First-principles data

Within PBEsol, 1L-GeSe in the SnS-type phase (at -1% biaxial strain, in a form with no polar shift, on the polar form's lattice) (remark: not checked against measurements) is found to have an energy relative to the polar form of 19.99 meV per 4-atom cell.
an SnS-type monolayer of SnSe (at +4% strain along the armchair axis with the other axis held, in a form with the cell's two metals shifted opposite ways, on the polar form's lattice) was studied in r2SCAN (remark: not checked against measurements), where its energy relative to the polar form equals 111.35 meV per 4-atom cell.
Within LDA, monolayer SnS in the SnS-type structure (at +4% strain along the armchair axis with the other axis held, in a form with no polar shift, on the polar form's lattice) (remark: not checked against measurements) is found to have an energy relative to the polar form of 23.80 meV per 4-atom cell.
1L-GeS in the SnS-type phase (at +2% strain along the armchair axis with the other axis held, in a form with no polar shift, on the polar form's lattice) was studied in r2SCAN+rVV10 (remark: not checked against measurements), where its energy relative to the polar form equals 989.48 meV per 4-atom cell.